First-principles data

According to r2SCANh, KCu15Zn8Sn8S32 in P-4 has a net magnetic moment μ of 0.00 μ_B/atom.

At the r2SCAN level, Hf2V3N5 in C2/m, monoclinic shows a net magnetic moment μ of 0.00 μ_B/atom.

At the r2SCAN+rVV10 level, Ag12Ti5SnS18 in P3, trigonal shows a net magnetic moment μ of 0.00 μ_B/atom.

According to r2SCAN, Sc7Pd40BeSn8 in I4/mmm, tetragonal has a net magnetic moment μ of 0.00 μ_B/atom.

According to r2SCAN+D4, BiCuS2 in C2/m, monoclinic has a net magnetic moment μ of 0.00 μ_B/atom.

At the r2SCAN+rVV10 level, InAl2Sb3 in Cmc21, orthorhombic shows a net magnetic moment μ of 0.00 μ_B/atom.

According to r2SCAN+U+rVV10, PdV2O6 in C2/c, monoclinic has a net magnetic moment μ of 0.00 μ_B/atom.

According to r2SCAN, Y4Rh2N in P4/mmm has a net magnetic moment μ of 0.00 μ_B/atom.

According to rev-vdW-DF2, Bi6Zr5Se16 in C2/m, monoclinic has a net magnetic moment μ of 0.00 μ_B/atom.

At the r2SCAN level, KZr10O2N9 in R3m, rhombohedral shows a net magnetic moment μ of 0.00 μ_B/atom.

According to r2SCAN, Li2Ti7N8 in P-3m1, trigonal has a net magnetic moment μ of 0.00 μ_B/atom.

At the r2SCAN level, Ba16Pt8O23Se in Amm2 shows a net magnetic moment μ of 0.00 μ_B/atom.